DFT results

When the aqueous cleavage of the Si-O bond of SiF2-O in the ring SiF2O(SiH2O)4 (a cluster model of SiO2) by water (3 further explicit waters, in pure water, associative path) is calculated with PBE0-D3(BJ)/SMD//B3LYP-D4 (remark: this method missed its lab check), the Gibbs free energy of association of the separated reactants into the reactant complex at 25 °C is 23.3 kJ mol⁻¹, the ΔG‡(TS1) vs. separated reactants (Si–O formation, 25 °C) is 39.1 kJ mol⁻¹, the relative free energy ΔG of the adduct IM1 at 25 °C (separated reactants taken as zero) is 22.3 kJ mol⁻¹, the ΔG(separated reactants → adduct Int2) at 25 °C is 32.5 kJ mol⁻¹, the Int3 adduct free energy vs. free reactants (25 °C) is 39.6 kJ mol⁻¹ and the G_rel of the product complex (25 °C, reference: infinitely separated reactants) is 22.7 kJ mol⁻¹.

We ran rev-vdW-DF2//r2SCAN+rVV10 on (tert-butyl)(dimethylamino)dimethylsilane adsorbed on clean TiN (100) facet (1.16 nm² cell) (remark: not checked against measurements) and found that its adsorption energy for molecular (undissociated) adsorption, negative if favorable is -0.87 eV.

We ran HSE06 (partly with r2SCAN force constants) + T-matrix and Boltzmann transport on Zr on Al's site in zinc-blende AlAs (F-43m) (charge +1, no free-carrier scattering, 1e20 defects/cm³, 300 K, relaxation-time approximation) (remark: the same calculation in r2SCAN missed its lab check on dopants that give free carriers; the defect's scattering is probably a little low) and found that its frequency at which the cumulative κ_L reaches 50% of its total is 1.8 THz and its MFP below which phonons contribute 50% of the lattice thermal conductivity is 130 nm.

We ran HSE06 on r2SCAN geometries on a Ga atom (bonded to 5 O; 3.46 Å from the defect) at interstitial H (charge -1; as H on metal; nearest metals Ga at 1.5 Å, In at 3.0 Å, In at 3.0 Å, Ga at 3.1 Å and Ga at 3.2 Å) in amorphous indium gallium oxide with an atomic In:Ga ratio of 1:2 (remark: such values missed their lab check; a learned potential made the glass; usually not the lowest form at this charge) and found that its ⁷¹Ga NMR quadrupolar coupling parameter C_Q is -24.1 MHz.

We ran ωB97M-V/C-PCM//B3LYP-D4 on the aqueous etch step in which acetic acid breaks the Ga-As bond of the GaAs model cluster Ga(OH)2(H2O)-AsH2 (3 further explicit waters, etchant at 1 mol/L, a path on which the metal first binds the new group) (remark: this method missed its lab check; includes the metal's uptake of water; the metal may hold too few waters) and found that its Gibbs free energy of association of the separated reactants into the reactant complex at 25 °C is -12.2 kJ mol⁻¹, its Gibbs energy of the first transition state relative to the separated reactants (3 H transfers, 25 °C) is 106.2 kJ/mol, its Gibbs energy of the first intermediate relative to the separated reactants (with the bond whole and no new group other than water on the metal, 25 °C) is 50.5 kJ/mol, its Gibbs energy change from the separated reactants to transition state 2 (formation of the Ga–O bond accompanied by hydrogen transfer) at 25 °C is 46.6 kJ mol⁻¹, its second-intermediate free energy referenced to the free reactants (bond not yet broken, entering group other than water bonded to the metal, 25 °C) is 7.6 kJ mol⁻¹ and its G_rel of the product complex (25 °C, reference: infinitely separated reactants) is -0.8 kJ mol⁻¹.

When Y in place of Hf at the 180° domain wall on (010) in polar orthorhombic (Pca21) HfO2 (with the tetragonal pattern reversed and the polar layers in register, which is locally Pbca, at +1% biaxial strain across the polar axis, charge -1, defect at (0, 0, 0) of the non-polar parent's cell, one defect per 53 Å² of wall, wall moving with oxygen crossing the cation plane) is calculated with PBEsol on r2SCAN+rVV10 geometries (remark: not checked against measurements), the total barrier to moving the same area of domain wall with no defect present is 0.836 eV.

When the reaction CF3COOH → C2OF3* + O* + H* (in which further bonds part too) on bare W(110) (1.13 nm² cell) is calculated with optB88-vdW//r2SCAN+rVV10 (remark: r2SCAN+rVV10 missed its lab check on barriers), the surface reaction barrier starting from the adsorbed state is 0.66 eV and the transition-state energy relative to the separated reactants is -1.53 eV.

When one Ti atom on free-standing monolayer 1H-WSe2 with O in place of one Se of the upper face is calculated with r2SCAN+rVV10 (remark: not checked against measurements; a trap on the path costs more to leave; from below, a trap on the path costs more to leave; assumes that the spin changes freely), the penetration barrier from above, relative to the landing site is 2.15 eV and the ΔE‡ for upward passage through the sheet, relative to the landing site on the lower face is 0.93 eV.

We ran HSE06 (partly with r2SCAN force constants) + T-matrix and Boltzmann transport on boron at an interstitial site in beta-SiC (charge +3, no free-carrier scattering, 1e20 defects/cm³) (remark: the same calculation in r2SCAN missed its lab check on dopants that give free carriers; the defect's scattering is probably a little low) and found that its average rate of phonon scattering by defects at 2 THz is 0.024 ns⁻¹, its average rate of phonon scattering by defects at 3 THz is 0.14 ns⁻¹, its average rate of phonon scattering by defects at 4 THz is 0.57 ns⁻¹, its average rate of phonon scattering by defects at 6 THz is 5.0 ns⁻¹, its average rate of phonon scattering by defects at 8 THz is 52 ns⁻¹ and its average rate of phonon scattering by defects at 12 THz is 160 ns⁻¹.

When a neutral Kr atom interacting with a neutral Pt atom in vacuum (lowest electronic state found, the interaction energy over the bare nuclei's repulsion) is calculated with scalar-relativistic r2SCAN (remark: not checked against measurements; lacks spin-orbit coupling, which matters here), the φ(r = 1.8 Å) is 0.000210, the φ(r = 2 Å) is 6.08e-05, the φ(r = 2.2 Å) is 8.41e-06, the φ(r = 2.4 Å) is 5.3e-07 and the φ(r = 2.6 Å) is 2.14e-06.

When GeP3 (R-3m) is calculated with r2SCAN meta-GGA, the lattice parameter a (hexagonal setting) is 7.056 Å and the cell dimension c referred to hexagonal axes is 10.168 Å.

We ran r2SCAN ΔSCF on r2SCAN+rVV10 geometries on a C atom (in C2H5O; bonded to 3 H and C) of reacted Si(OEt)4 (split into C6H15O3Si (on O and Zn) and C2H5O (on Zn)) on bare amorphous InGaZnO4 substrate (coverage 0.86 per nm²) (remark: its lab check passed, but had no case like this; one small patch, and a learned potential made the glass; other products may be lower) and found that its C 1s core ionization energy (relative to the vacuum level of the surface with no adsorbate, calibrated using one experimental peak) is 290.18 eV.